Calculated properties

Formula & Space group & Case & Theory & Remark & Energy of formation [eV/atom] \\
\hline
TaSi6C7 & R3m & - & GGA-PBE & doubtful: it includes the strain energy of another functional's geometry & -0.14 \\
ScGe$_2$InTe$_5$ & P3m1, no. 156 & - & rev-vdW-DF2 & - & -0.43 \\
NbMo2Si6 & C222 & - & BLYP & doubtful: it includes the strain energy of another functional's geometry & -0.11 \\
Eu$_2$Y$_4$Ag$_5$Ga$_{17}$ & C2/m, no. 12 & - & PBE+U & - & -0.44 \\
rhombohedral perovskite CsGeI$_3$ & - & - & MS2 & doubtful: it includes the strain energy of another functional's geometry & -1.00 \\
Co$_3$Pd & Imm2, no. 44 & ferromagnetic & GGA-PBE & doubtful: it includes the strain energy of another functional's geometry & 0.09 \\
Ni4GeSi3 & Pm & - & PET-OMat-S (machine-learned potential) & - & -0.42 \\
Li$_3$Cr$_2$SbO$_6$ & C2/m, no. 12 & - & PBE+U & - & -2.10 \\
WMo$_3$Se$_8$ & Pm, no. 6 & - & PBE+D3(BJ) & - & -0.54 \\
BiSbCl$_3$I$_3$ & P3, no. 143 & - & MACE-MPA-0+D3(BJ) (machine-learned potential) & - & -0.94 \\
Ag$_2$Cu$_7$Sn$_3$ & P3m1, no. 156 & - & PBE+D3(BJ) & doubtful: it includes the strain energy of another functional's geometry & 0.06 \\
NbMo$_3$C$_2$N$_2$ & Pm, no. 6 & - & BLYP & - & -0.45 \\
MoReSSe3 & P3m1 & - & PBE+D3(BJ) & - & -0.45 \\
AgV2Sb3 & P-4m2 & - & GGA-PBEsol & - & 0.04 \\
SnGeCO & P3m1, no. 156 & - & r²SCAN & - & 0.15 \\
TaVP$_2$ & P4/mmm, no. 123 & - & GGA-PBEsol & not the ground state & -0.49 \\